Simulation summary

Formula; Space group; Theory; Valence-band spin splitting Δ_v [meV]; Magnitude of the conduction-band spin splitting [meV]
AgAlS2; Pna21; r2SCAN + spin-orbit coupling; 34; 0.00